Calculated properties

Sc6C2O2N (space group C2/m) / r2SCAN / elastic stiffness constant C11: 329 GPa / elastic stiffness constant C12: 75.8 GPa / elastic stiffness constant C13: 72.4 GPa / elastic stiffness constant C22: 322 GPa / elastic stiffness constant C23: 65.1 GPa / elastic stiffness constant C33: 298 GPa
NaTlO (space group Pmmn) / r²SCAN+rVV10 shifted to the HSE06 gap / long-wavelength index of refraction: 2.64 / high-frequency dielectric constant: 6.96 / 589 nm refractive index: 3.54 / zero-frequency electronic birefringence Δn(0): 0.206 / optical anisotropy Δn (589 nm): 1.147 / direct absorption edge (α = 1 μm⁻¹): 1.91 eV
Cs2HgGaI3 (space group Immm) / r²SCAN+rVV10 / lightness (L*): 48 / a* value: 14 / CIELAB yellow-blue coordinate b*: 7 / colour coordinate C* (CIELAB): 16
DyPtGe2 (space group Immm) / r2SCAN / avg. Bader charge (Dy): 1.66 e / avg. Bader charge (Pt): -1.36 e / avg. Bader charge (Ge): -0.15 e
La2Ni3RuGe4 (space group P-4m2) / r2SCAN / shear elastic modulus: 66.5 GPa / modulus of elasticity in tension: 170 GPa / Poisson ratio: 0.28 / ρ_calc: 8.09 g/cc / incompressibility K: 127 GPa / elastic anisotropy (universal index): 0.26
Cs2SnIBrCl2 (space group I4mm) / r²SCAN with spin–orbit coupling / spin splitting ΔEVB: 0.00 meV / spin-splitting parameter α of the valence band: 0.06 eV Å / SOC-induced conduction-band spin splitting: 0.00 meV
LuAu2 (space group I4/mmm) / r2SCAN / average QTAIM atomic volume of Lu: 13.5 Å³ / average QTAIM atomic volume of Au: 22.9 Å³
KAsP2S6 (space group P21) / r²SCAN+rVV10 / absolute value of the nuclear quadrupole coupling constant of arsenic: 103 MHz / As NQR frequency ν_NQR (highest line): 51.3 MHz
SrMg5Ge3 (space group Cmcm) / r2SCAN / Drude plasma energy ħΩ_p: 0.58 eV / rms band velocity at the Fermi level: 2.87 ×10⁵ m/s / ρ0λ product: 451 ×10⁻¹⁶ Ω m² / lowest Drude plasma frequency: 0.42 eV / largest principal plasma frequency: 0.71 eV / product of resistivity and electron mean free path along the most favourable axis: 309 ×10⁻¹⁶ Ω m²
Cs2DyTmSe4 (space group P2/m) / r²SCAN+rVV10 / atomic volume: 31 Å³/atom
K2LiAsBr6 (space group R-3) / r²SCAN+rVV10 shifted to the HSE06 gap / refractive index at 589 nm (E ⊥ c): 2.24 / refractive index along the c axis at 589 nm: 2.25
BeVF4 (space group Cmcm) / r²SCAN+U shifted to the HSE06 gap / long-wavelength index of refraction: 1.45 / high-frequency dielectric constant: 2.10 / 589 nm refractive index: 1.46 / zero-frequency electronic birefringence Δn(0): 0.021 / optical anisotropy Δn (589 nm): 0.023 / V-number: 89
Sr5InAl5 (space group P-6m2) / r2SCAN / shear elastic modulus: 21.8 GPa / modulus of elasticity in tension: 54.5 GPa / Poisson ratio: 0.25 / ρ_calc: 3.55 g/cc / incompressibility K: 36.4 GPa / elastic anisotropy (universal index): 0.17
CoFeSe2 (space group P-4m2) / r²SCAN+rVV10 / average electron effective mass: 6.50 m_e
Ni2AsP (space group P21/c) / r2SCAN / intensity reflection coefficient at 450 nm: 52 % / intensity reflection coefficient at 550 nm: 54 % / intensity reflection coefficient at 633 nm: 56 % / intensity reflection coefficient at 650 nm: 57 %
Pd7SnBi2P2 (space group I4/mmm) / r2SCAN / B0: 117 GPa